Computed values

La2Pt3Zn2 (Cmcm) by r²SCAN => reflectance (450 nm) 48 %, reflectance (550 nm) 46 %, reflectance (633 nm) 56 %, reflectance (650 nm) 58 %